Simulation summary

## Bi4As2Se3 (P-3m1, trigonal)
HSE06 results
calculated band gap: 0.62 eV

## Zn3Be10S13 (P63, hexagonal)
r2SCAN results
magnetic moment: 0.00 μB/atom

## Mg2MoO5 (C2/m, monoclinic)
r2SCAN results
shear modulus: 31 GPa
Young's modulus: 78 GPa

## V2Mo2O11 (P21/m, monoclinic)
HSE06 results
calculated band gap: 2.70 eV